{"compound": "As2SeSBr2", "space_group": "Pm", "method": "r2SCAN+rVV10", "average volume per atom [Å³/atom]": 26}
{"compound": "ordered In0.75Al0.125Ga0.125Sb", "space_group": "Amm2", "method": "r2SCAN meta-GGA", "computed band gap Eg [eV]": 0.2}
{"compound": "Ru4IrRhSi2 (ruthenium iridium rhodium silicide)", "space_group": "P-4m2", "system": "on the lattice of Fe4IrRhSi2", "method": "DFT (PBEsol)", "density of states within about 0.2 eV of the Fermi energy [states/eV per atom]": 1.431, "spin polarisation near the Fermi level [%]": -9.51, "highest spin moment of any atom [Bohr magnetons]": 0.677}
{"compound": "Nb-V-Ir compound NbV4Ir", "space_group": "F-43m", "method": "AM05", "density of states within about 0.2 eV of the Fermi energy [states/eV per atom]": 1.300}
{"compound": "LaPdAs (lanthanum palladium arsenide)", "space_group": "P-6m2", "method": "DFT (PBEsol)", "θD^el [K]": 275.0}
{"compound": "RuAgF6 (ruthenium silver fluoride)", "space_group": "P-31c", "system": "at 10 GPa", "method": "DFT (PBEsol)", "highest spin moment of any atom [Bohr magnetons]": 1.554}
{"compound": "WTi3O8 (tungsten titanium oxide)", "space_group": "Immm", "system": "+2.4% biaxial strain in the (001) plane", "method": "OFR2", "spin polarisation near the Fermi level [%]": 49.76, "highest spin moment of any atom [Bohr magnetons]": 0.955}
{"compound": "FeCoPd", "space_group": "Pnma", "method": "DFT (PBEsol)", "average volume per atom [Å³/atom]": 12}
{"compound": "AsTe", "space_group": "Fm-3m", "system": "+1% uniaxial strain along [001]", "method": "DFT-LDA", "density of states within about 0.2 eV of the Fermi energy [states/eV per atom]": 0.502, "mean magnitude of the group velocity on the Fermi surface [10⁵ m/s]": 15.68, "ΔE vs. the undeformed cell [meV atom⁻¹]": 1.146, "stress along the uniaxial loading direction (positive for tension) [GPa]": 1.547}
{"compound": "Pb3CdSnTe5 (lead cadmium tin telluride)", "space_group": "R-3m", "system": "R3m order with 14% unlike pairs", "method": "SCAN+rVV10", "computed band gap Eg [eV]": 0.4}
{"compound": "C6H6ClNO", "space_group": "P21", "method": "HSE06+D3(BJ)", "computed minimum direct band gap [eV]": 4.893}
{"compound": "beta-WB", "method": "HISS+SOC", "computed band gap Eg [eV]": 0.0, "measured": "band gap 0 eV (β, orthorhombic Bf CrB-type, metallic, no gap)"}
{"compound": "Sc4H11F", "space_group": "Cm", "method": "DFT (PBEsol)", "ΔEf [eV per atom]": -0.8}
{"compound": "BaCdPCl", "space_group": "R3m", "method": "r2SCAN meta-GGA", "density [g/cm³]": 4.356, "mean nearest-neighbour distance [Å]": 2.843, "cell parameter a [Å]": 4.431, "lattice parameter c [Å]": 21.26, "mean Cd-site bond distance (CN = 6) [Å]": 3.148}
{"compound": "monoclinic AgCNS", "system": "-1% biaxial strain in the (100) plane", "method": "r2SCAN meta-GGA", "average electron effective mass [m₀]": 0.73}
{"compound": "Ni4AgSn2Sb (nickel silver tin antimonide)", "space_group": "I4/mmm", "method": "HSE06 hybrid DFT", "average volume per atom [Å³/atom]": 17}
{"compound": "ordered Sn1.5SiGe0.5N4", "space_group": "Cm", "system": "at 2.5 GPa", "method": "MVS", "harmonic mean of the directional hole effective masses [m₀]": 0.718}
{"compound": "Nb-Ru-Rh-Al compound NbRu2RhAl2", "space_group": "P4mm", "method": "PET-OMat-S (machine-learned potential)", "ΔEf [eV per atom]": -0.6}
{"compound": "Nb-W-Al compound Nb2WAl", "space_group": "P4/mmm", "method": "DFT (PBEsol)", "remark": "without LO-TO splitting", "highest optical phonon frequency at Γ [cm⁻¹]": 309}
{"compound": "SiF4", "space_group": "C2/c", "method": "rev-vdW-DF2", "ΔEf [eV per atom]": -3.2}
{"compound": "Ba2ScAuSe6 (barium scandium gold selenide)", "space_group": "Fm-3m", "method": "r2SCAN meta-GGA", "average volume per atom [Å³/atom]": 28}
{"compound": "NiSb4Te7", "space_group": "P-3m1", "method": "r2SCAN+rVV10", "cell parameter a [Å]": 4.169, "lattice parameter c [Å]": 23.88, "density [g/cm³]": 6.647, "mean nearest-neighbour distance [Å]": 2.933, "shortest bond length from Te to its first coordination sphere [Å]": 2.731, "maximum distance from Te to its first-shell neighbors [Å]": 3.149}
{"compound": "Ti2Au2AlIn", "space_group": "P-4m2", "method": "PET-OMat-S (machine-learned potential)", "GH [GPa]": 46.99, "E_VRH [GPa]": 122.8, "elastic stiffness constant C11 [GPa]": 174.4, "elastic stiffness constant C12 [GPa]": 60.09, "elastic stiffness constant C13 [GPa]": 83.03, "elastic stiffness constant C33 [GPa]": 153.3}
{"compound": "HfNb2P", "space_group": "Cmcm", "system": "at 20 GPa", "method": "DFT (PBEsol)", "average volume per atom [Å³/atom]": 16}
{"compound": "Mn2FeCo", "space_group": "Amm2", "method": "MEAM (force field)", "average volume per atom [Å³/atom]": 12}
{"compound": "W2TaS2Se4", "space_group": "P3m1", "method": "HSE06 hybrid DFT", "density of states within about 0.2 eV of the Fermi energy [states/eV per atom]": 0.317}
{"compound": "Fe-Co compound Fe2Co", "space_group": "P-3m1", "system": "-2.4% biaxial strain in the (0001) plane", "method": "HSE06 hybrid DFT", "density of states within about 0.2 eV of the Fermi energy [states/eV per atom]": 0.242, "spin polarisation near the Fermi level [%]": -22.59, "highest spin moment of any atom [Bohr magnetons]": 2.976}
{"compound": "SrCaPt6Al4", "space_group": "P6/mmm", "system": "on the lattice of SrCaPt6Ga4", "method": "r2SCAN meta-GGA", "remark": "doubtful", "density of states within about 0.4 eV of the Fermi energy [states/eV per atom]": 0.252}
{"compound": "Ti-Mo-Pt compound Ti2MoPt", "space_group": "P4/mmm", "method": "HSE06 hybrid DFT", "remark": "doubtful", "mean magnitude of the group velocity on the Fermi surface [10⁵ m/s]": 4.709}
{"compound": "ordered Zn0.5Hg0.5S0.5Se0.5", "space_group": "P3m1", "method": "DFT (PBEsol)", "remark": "doubtful: the gap is so narrow that the bands may be inverted", "average electron effective mass [m₀]": 0.03}
{"compound": "kiddcreekite (WSnCu6S8)", "method": "MACE-MPA-0 (machine-learned potential)", "average volume per atom [Å³/atom]": 20}
{"compound": "C16H6F4N2O2", "space_group": "P2_1/c", "system": "at 6 GPa", "method": "optPBE-vdW", "remark": "doubtful", "average electron effective mass [m₀]": 3.97}